When a silicon-on-boron substitution in tetragonal KBH4 is calculated with r2SCAN with HSE06 band edges, the free-to-bound emission linewidth at 300 K (hole capture in charge state 0) is 1.18 eV.

When antisite nitrogen on the silicon sublattice in α-Si3N4 in P31c (site 6c at 0.08 0.51 0) is calculated with r2SCAN with HSE06 band edges (remark: further charges may be stable), the charge-state transition level (3-/2-) referenced to the VBM is 4.18 eV and the charge-state transition level (3-/2-) under the CBM is 1.95 eV.